Calculated properties

At the r2SCAN+U level, Li2NiMn(PO4)2 [P2_1/m, No. 11] shows a maximum on-site magnetic moment of 4.22 Bohr magnetons, a magnetization of 0.00 T and a FM stabilisation energy against the most favourable competing order of -14 meV per magnetic atom. According to r2SCAN meta-GGA, CuHgF5 [C2/m] has a density of 6.36 g/cm3, an energy above the lowest-energy combination of other phases of 13 meV/atom and a cohesive energy E_c of 2.88 eV/atom.